Within PBEsol (partly with r2SCAN force constants) + T-matrix and Boltzmann transport, a Ti dopant on a Si site in β-silicon carbide (neutral) (remark: the same calculation in r2SCAN missed its lab check; may not be converged in the phonon mesh; from a small supercell, whose images affect the defect strongly) is found to have a lattice heat conductivity for 1 × 10¹⁷ defects per cubic centimetre at 300 K of 482 W m-1 K-1, a lattice component of the thermal conductivity at 300 K with 1 × 10¹⁸ defects per cm³ of 474 W m-1 K-1, a phonon thermal conductivity at 300 K and a defect density of 1 × 10¹⁹ cm⁻³ of 417 W m-1 K-1, a lattice thermal conductivity (LTC) with 1 × 10^20 defects/cm^3 at T = 300 K of 259 W m-1 K-1 and a kL (300 K, defect conc. 1e21 cm⁻³) of 117 W m-1 K-1.